Simulation summary

| compound | space group | case | theory | remark | result |
|---|---|---|---|---|---|
| gas-phase dissociation TaCl2(NMe2) → TaCl2 + NMe2 | - | - | PBE0-D3(BJ)//ωB97X-D3(BJ) | not checked against measurements; a ground state's spin is unsure | bond dissociation energy at 0 K 3.88 eV |
| the aqueous cleavage of the Hf-O bond of Hf(OH)3-OHf(OH)3 (a cluster model of HfO2) by H2PO4⁻ | - | 3 further explicit waters, etchant at 1 mol/L, a path on which the metal first binds the new group | ωB97M-V/SMD//B3LYP-D4 | this method missed its lab check; the metal has fewer neighbors than in many solids, so may react far more easily than its film; the metal may hold too few waters; ωB97M-V's barriers on metals are below measured ones; forms with a further bridge, which can be much lower, were left out | gas-phase electronic energy component of the Gibbs free energy of activation at 25 °C 117.7 kJ/mol; contribution of implicit solvation to the free energy of activation at 25 °C -53.7 kJ/mol; zero-point correction to the Gibbs free energy barrier at 25 °C 2.7 kJ/mol; thermal enthalpy term in the activation free energy at 25 °C -5.9 kJ/mol; −TΔ‡S (25 °C) 12.3 kJ/mol |
| layered hexagonal (held flat) AlN with Ca on 8.33% of the cation sites and V on 4.17% of the cation sites | - | stress-free, one quasi-random Al42Ca4V2N48 cell | r²SCAN+rVV10 | - | CN_eff(Al) 4.5; mean bond length at Al sites 1.952 Å; CN_eff(Ca) 4.9; mean bond length at Ca sites 2.232 Å; CN_eff(V) 3.8; mean bond length at V sites 1.850 Å |
| CpH on the Ni/Si-terminated NiSi(111) surface | - | - | RPBE//rev-vdW-DF2 | the same calculation in rev-vdW-DF2 missed its lab check on binding energies | G_ads (harmonic), 10 Pa, 200 °C 0.69 eV; G_ads (harmonic), 10 Pa, 300 °C 0.99 eV; G_ads (harmonic), 10 Pa, 400 °C 1.29 eV |
| Ru | P63/mmc | silicon atoms randomly occupying ruthenium lattice sites, 3.1 defects per 100 lattice sites | DFT (PBEsol) | - | typical Si–Si NN distance 3.74 Å; typical separation of Si from its nearest Ru neighbour 2.60 Å; typical Ru–Ru NN distance 2.61 Å |
| NbSi2 | P6422 | (10-10)-oriented surface, outer planes as cut: Si/Si2/Nb/Si2 at depths of 0.0/0.7/1.3/2.0 Å | optB88-vdW//rev-vdW-DF2 | not checked against measurements | surface energy γ (at mid-range chemical potentials) 2.26 J m⁻² |
| gas-phase dissociative electron attachment e⁻ + nBuSH → nBu⁻ + SH | - | parent molecule: 1-butanethiol | r²SCAN-D4//ωB97X-D3(BJ) | not checked against measurements | minimum energy thermochemically required for the reaction at 0 K 3.08 eV |
| amorphous SiO2 with 4.1 OH/nm² | - | reaction O-H* + Ru(tmm)(CO)3 → O-Ru(CO)3(tmm·H)* (Ru(tmm)(CO)3 = tricarbonyl(trimethylenemethane)ruthenium) at a full inhibitor layer of (tert-butyl)(dimethylamino)dimethylsilane (bound by SiMe2(tBu)(NMe2) + H* → SiC6H15* + C2H7N; 2.1 per nm²), A = 1.45 nm², P = 10 Pa | transition-state theory on ωB97M-V//r²SCAN+rVV10 | not checked against measurements; from a constrained structure, not a true saddle; one patch of a glass that a learned potential made; the product can fall back, so it assumes a further step that takes 1 s; the slab has a lower form; with estimated vibrations | base-10 logarithm of the per-site net rate in s⁻¹ at 150 °C, assuming no competing reactions -15.8; base-10 logarithm of the per-site net rate in s⁻¹ at 250 °C, assuming no competing reactions -15.5; base-10 logarithm of the per-site net rate in s⁻¹ at 350 °C, assuming no competing reactions -15.3 |
| surface reaction cyclo[CCH(O)CHCHCHCH](ads) → cyclo[CCH(O)CCHCHCH](ads) + H(ads) on Mo(111) | - | - | harmonic transition-state theory on r²SCAN+rVV10//rev-vdW-DF2 | the same calculation in rev-vdW-DF2 missed its lab check on barriers | log10 k_fwd (s⁻¹) at 200 °C 4.6; log10 k_fwd (s⁻¹) at 300 °C 6.1; log10 k_fwd (s⁻¹) at 400 °C 7.2; log10 of the reverse rate coefficient in s⁻¹ per surface site at 300 °C, for unit coverages of the reacting species 3.3 |
| amorphous InGaZnO4 (a-InGaZnO4) | - | In atom (with a share of the trapped electrons; neighbours O at 2.08, 2.18, 2.21 and 2.27 Å; nearest metal Zn at 3.02 Å; 1.75 Å from the defect) at an O vacancy (charge 0; the missing O was bonded to 3 In; nearest metals In at 1.7 Å, In at 1.8 Å, In at 2.1 Å, Zn at 3.1 Å and In at 3.2 Å) | r2SCAN meta-GGA | a learned potential made the glass | change in s-orbital occupation in the atomic sphere relative to the same atom in the defect-free structure 0.10 |
| gaseous AlMe(OAc) | - | name: (acetato)(methyl)aluminium | binary-encounter-Bethe (BEB) theory on Hartree-Fock orbitals with an ωB97M-V threshold | not checked against measurements | total electron ionization (EI) cross-section maximum 12.5 Å²; E(σ_max) for electron-impact ionization 77 eV |
| a free-standing (101) film of 6 cation layers cut from tetragonal (P42/nmc) ZrO2 | - | indexed on a 3.6 × 3.6 × 5.2 Å cell, bare, doped with 1 Ti for Zr per 45 Å² cell, dopants in the second cation layer | one-shot HSE06 on r²SCAN+rVV10 orbitals and geometries | the same calculation in r2SCAN+rVV10 missed its lab check | energy change on moving Ti from the slab centre to this site (negative if favourable) -0.154 eV per Ti |
| N in-diffusion saddle point at the (100)-oriented Ir surface | - | N at 1.7 at./nm², between its strongest binding sites on the surface and within 2.15 Å below it | rev-vdW-DF2 | the real surface reconstructs, unlike this one; rough, as the saddle is mainly a motion of other atoms | wavenumber ν̃ of the lower of two localised N modes across the path in a static lattice 419 cm^-1; frequency ν of the stiffer of the two N vibrations perpendicular to the diffusion path, host held fixed 661 cm^-1 |
| B2Rh6Sn5 | P-62m | geometry optimized at the r²SCAN level | LAK + Boltzmann transport with a constant mean free path | not checked against measurements | transverse Lorentz-force magnetoresistance Δρ/ρ (mean over three axes, B × MFP = 100 T nm) 3.6 %; transverse Lorentz-force magnetoresistance Δρ/ρ (mean over three axes, B × MFP = 1000 T nm) 83 %; orbital contribution to the longitudinal magnetoresistance at Bλ = 100 T nm, averaged over x, y and z 1.9 %; orbital contribution to the longitudinal magnetoresistance at Bλ = 1000 T nm, averaged over x, y and z 20 % |
| decomposition of surface-bound CH2C(O)CHC(CH2)O to surface-bound CH2C(O)CHC(CH)O and hydrogen adatom on Rh(111) | - | - | rev-vdW-DF2 | not checked against measurements | reaction energy at infinite separation of the adsorbed species 0.54 eV |
| reaction HMe-amd* → Me-amd* + H* on Si-terminated IrSi(011) (axes b < a < c) | - | HMe-amd: N,N'-dimethylacetamidine, Me-amd: N,N'-dimethylacetamidinate | rev-vdW-DF2 | this method missed its lab check | forward activation barrier from the adsorbed reactant 0.74 eV; saddle-point energy with respect to the gaseous reactant -1.48 eV |
| amorphous mixed oxide of indium, gallium and zinc in the atomic proportions 1:1:4 | - | Ga atom (bonded to 4 O; 3.32 Å from the defect) at interstitial H (charge -1; as H on metal; nearest metals Zn at 1.6 Å, Zn at 1.9 Å, Zn at 2.6 Å, Zn at 2.8 Å and Zn at 2.9 Å) | r2SCAN meta-GGA | not checked against measurements; a learned potential made the glass; usually not the lowest form at this charge; includes a lasting rearrangement of the glass; without the cell's charged background, about 0.2 eV higher per unit of positive charge; with the core hole its sign may differ | Ga 1s binding energy shift without final-state effects, relative to the Ga average in the defect-free film -0.41 eV; initial-state Ga 1s core-level shift (CLS) from the same atom's binding energy in the pristine structure -0.09 eV |
| the third transition state in the aqueous oxidation of the Si-Sn bond of Si(OH)3-SnH3 (a cluster model of SiGeSn) by H2O2 | - | 3 further explicit waters, etchant at 1 mol/L, multistep oxidation; at this point: Sn-O forms, O-O breaks and H transfer | B3LYP-D4/C-PCM | - | Si–Sn distance to the leaving group 4.480 Å; imaginary frequency magnitude 465 cm^-1 |
| isolated neutral La–Pt atom pair | - | lowest electronic state obtained, classical binary collision, repulsive part of the potential only, energy in the centre-of-mass frame | scalar-relativistic ωB97M-V | not checked against measurements | σMT(E = 100 eV) 5.48 Å²; σMT(E = 300 eV) 3.76 Å²; σMT(E = 1000 eV) 2.26 Å²; σMT(E = 3000 eV) 1.28 Å² |
| Te_Se in free-standing monolayer 1T-PtSe2 | - | - | r²SCAN+rVV10 | - | favoured charge state q for EF in the middle of the gap 0.00 e |
| amorphous hydrogenated silicon carbonitride (a-SiCN:H) containing 21 at.% hydrogen (Si46N32C26H28 model) | - | one HF molecule, passing through a ring of 10 Si, 4 C and 6 N at one cell's bottleneck, centered 2.23 Å from the nearest atom of the glass before gas insertion, closest approach H to H 2.03 Å | transition-state theory on r²SCAN+rVV10 | not checked against measurements; the glass is a bond-switching model; may hold only below about 10^-1 Pa; for the intact gas, which may also react with the glass; uncertain by an order of magnitude or more; a real film may be far more permeable | log10 P at 25 °C for that cell (dilute-gas permeability P in mol/(m·s·Pa)) -9.2 |
| Ti(N(CH3)2)2(HCl)(NH)Cl adsorbed on N/Ti-terminated TiN(100) | - | - | RPBE//rev-vdW-DF2 | the same calculation in rev-vdW-DF2 missed its lab check | ΔEf (vs. Ti(s), CH4(g), NH3(g), HCl(g), H2(g)) 1.39 eV |
| wurtzite Al0.67Sc0.33N with carbon and oxygen impurities occupying 4.17% and 4.17% of the anion sublattice, respectively | - | unstressed, disorder represented by a single Al32Sc16C2N44O2 quasirandom cell | r²SCAN+rVV10 | - | density 3.387 g/cm³; effective polar phonon wavenumber perpendicular to c 608 cm^-1; effective IR-active phonon frequency for E ∥ c 471 cm^-1 |
| the gas-phase ion-pair formation e⁻ + As(OMe)3 → As(OMe)2⁺ + OCH3⁻ + e⁻ | - | - | CCSD(T)//ωB97X-D3(BJ) | not checked against measurements | minimum energy thermochemically required for the reaction at 0 K 8.78 eV |